Relaxed structures from a DFT study of a vacancy of S next to a vacancy of S in ZnS (F-43m)

They can include metastable forms, forms that only their symmetry keeps from distorting, and reference structures, such as a clean host or a free molecule. Many lattices were held, and may come from another functional. Learned potentials proposed many of the starting structures, and made any amorphous part.

A supercell with the defect (106 S and 108 Zn atoms), relaxed in r2SCAN:
214
Lattice="0 16.1704 0 -16.1704 0 0 0 0 16.1704" pbc="T T T"
Zn -8.068 2.679 0.008
Zn -5.408 5.407 0.018
Zn -13.483 8.103 0
Zn -8.093 8.11 0.011
Zn -2.692 8.107 0.021
Zn -10.809 10.812 -0.001
Zn -5.354 10.823 0.015
Zn -0.016 10.819 0.006
Zn -13.57 13.529 0.016
Zn -8.061 13.492 0.006
Zn -2.878 2.857 0.217
Zn -2.43 13.722 0.435
S -14.993 1.292 1.166
S -9.432 1.34 1.341
S -12.151 4.021 1.328
S -1.33 4.065 1.348
S -14.827 6.735 1.338
S -9.439 6.735 1.346
S -6.728 9.458 1.346
S -9.436 12.148 1.337
S -12.151 14.843 1.321
S -6.698 14.824 1.343
S -3.903 1.212 1.38
S -6.695 4 1.358
S -4.046 6.745 1.354
S -1.354 9.449 1.358
S -12.168 9.476 1.351
S -14.957 12.248 1.371
S -4 12.164 1.363
Zn -0.414 13.707 2.463
Zn -2.391 15.701 2.461
Zn -13.597 16.158 2.593
Zn -5.323 2.613 2.687
Zn -0.017 2.621 2.66
Zn -10.807 2.67 2.683
Zn -13.494 5.368 2.681
Zn -8.08 5.363 2.682
Zn -2.698 5.417 2.716
Zn -10.809 8.101 2.68
Zn -5.411 8.092 2.705
Zn -0.009 8.093 2.679
Zn -8.102 10.792 2.691
Zn -2.722 10.78 2.725
Zn -13.56 10.863 2.666
Zn -5.378 13.45 2.72
Zn -10.8 13.498 2.673
Zn -8.073 16.154 2.67
S -1.374 1.22 3.923
S -14.955 14.803 3.914
S -12.197 1.313 3.977
S -6.719 1.325 4.026
S -14.85 4.002 4.004
S -9.443 4.019 4.026
S -4.022 4.017 4.027
S -12.145 6.728 4.025
S -6.742 6.719 4.043
S -1.343 6.746 4.048
S -14.836 9.448 4.023
S -9.448 9.435 4.036
S -12.152 12.15 4.016
S -1.368 12.151 4.02
S -9.436 14.829 4.025
S -4.002 14.808 4.006
S -4.059 9.422 4.063
S -6.752 12.124 4.053
Zn -2.666 2.606 5.314
Zn -13.556 13.505 5.3
Zn -10.812 0.002 5.353
Zn -13.489 2.674 5.362
Zn -8.08 2.673 5.37
Zn -10.79 5.379 5.37
Zn -5.378 5.363 5.384
Zn -0.002 5.362 5.369
Zn -13.493 8.092 5.367
Zn -8.097 8.081 5.386
Zn -2.698 8.089 5.413
Zn -10.805 10.798 5.374
Zn -5.408 10.779 5.412
Zn -0.015 10.806 5.361
Zn -2.722 13.447 5.393
Zn -8.095 13.489 5.391
Zn -5.347 16.152 5.357
Zn -0.012 16.158 5.352
S -14.835 1.329 6.712
S -9.435 1.328 6.721
S -4.023 1.331 6.722
S -12.139 4.025 6.718
S -6.732 4.019 6.735
S -1.356 3.999 6.695
S -14.834 6.727 6.721
S -9.44 6.725 6.733
S -4.04 6.72 6.747
S -12.138 9.434 6.726
S -1.345 9.444 6.744
S -14.832 12.141 6.713
S -9.442 12.133 6.734
S -12.162 14.814 6.687
S -6.718 14.827 6.725
S -1.352 14.812 6.722
S -6.749 9.423 6.754
S -4.056 12.121 6.764
Zn -8.057 0.001 8.087
Zn -10.78 2.682 8.069
Zn -5.366 2.673 8.079
Zn -0.004 2.677 8.062
Zn -13.481 5.383 8.07
Zn -8.078 5.38 8.081
Zn -2.677 5.359 8.075
Zn -10.783 8.091 8.08
Zn -5.38 8.082 8.103
Zn -0.007 8.069 8.091
Zn -13.487 10.795 8.067
Zn -8.088 10.798 8.1
Zn -2.688 10.79 8.109
Zn -10.797 13.494 8.065
Zn -5.387 13.494 8.108
Zn -0.01 13.476 8.07
Zn -13.476 16.163 8.059
Zn -2.672 16.159 8.076
S -12.132 1.34 9.426
S -1.339 1.343 9.431
S -14.833 4.034 9.423
S -9.426 4.027 9.432
S -4.025 4.02 9.443
S -12.131 6.734 9.428
S -6.732 6.729 9.445
S -14.83 9.438 9.431
S -9.432 9.435 9.442
S -12.128 12.131 9.427
S -14.813 14.814 9.415
S -9.414 14.819 9.431
S -4.025 14.838 9.447
S -6.692 1.33 9.461
S -1.349 6.715 9.455
S -4.036 9.437 9.457
S -6.729 12.138 9.455
S -1.345 12.148 9.45
Zn -10.763 0.002 10.771
Zn -5.318 0.011 10.848
Zn -13.478 2.7 10.775
Zn -8.063 2.682 10.779
Zn -2.687 2.671 10.799
Zn -16.168 5.357 10.811
Zn -10.772 5.391 10.777
Zn -5.369 5.379 10.783
Zn -13.476 8.092 10.781
Zn -8.072 8.096 10.796
Zn -2.678 8.1 10.809
Zn -10.772 10.798 10.792
Zn -5.369 10.805 10.814
Zn -0.002 10.79 10.792
Zn -13.481 13.468 10.78
Zn -8.054 13.495 10.819
Zn -2.681 13.51 10.81
Zn -16.144 16.161 10.758
S -14.826 1.343 12.125
S -9.412 1.339 12.133
S -12.125 4.04 12.127
S -6.712 4.026 12.139
S -14.834 6.742 12.135
S -9.425 6.737 12.138
S -4.029 6.731 12.143
S -12.13 9.444 12.137
S -6.723 9.444 12.147
S -14.832 12.139 12.143
S -9.426 12.146 12.148
S -12.118 14.818 12.117
S -1.314 14.859 12.148
S -3.923 1.319 12.24
S -1.337 3.981 12.188
S -1.356 9.476 12.168
S -4.01 12.159 12.163
S -6.668 14.826 12.184
Zn -10.769 2.688 13.474
Zn -5.368 2.663 13.475
Zn -13.504 5.364 13.471
Zn -8.069 5.382 13.481
Zn -2.663 5.4 13.482
Zn -10.782 8.089 13.487
Zn -5.365 8.101 13.493
Zn 0.001 8.113 13.482
Zn -13.482 10.797 13.488
Zn -8.055 10.815 13.494
Zn -10.794 13.481 13.499
Zn -0.003 13.483 13.504
Zn -13.472 16.143 13.455
Zn -8.061 16.163 13.491
Zn -0.105 2.526 13.55
Zn -2.662 10.863 13.564
Zn -5.238 13.556 13.574
Zn -2.391 0.135 13.658
S -12.137 1.348 14.805
S -6.705 1.333 14.842
S -14.878 3.99 14.797
S -9.418 4.034 14.829
S -4.032 4.041 14.827
S -12.149 6.728 14.821
S -6.734 6.749 14.83
S -1.347 6.757 14.829
S -14.835 9.457 14.838
S -9.438 9.462 14.828
S -4.026 9.455 14.838
S -12.179 12.173 14.846
S -6.682 12.177 14.828
S -9.425 14.826 14.827
S -14.908 14.914 14.827
S -1.365 12.25 14.944
S -3.801 14.887 14.948
Zn -0.156 0.61 15.37
Zn -10.788 0.01 16.15
Zn -16.154 5.402 16.138
Zn -13.509 2.67 16.168
Zn -10.791 5.38 16.162
Zn -5.329 16.155 16.157
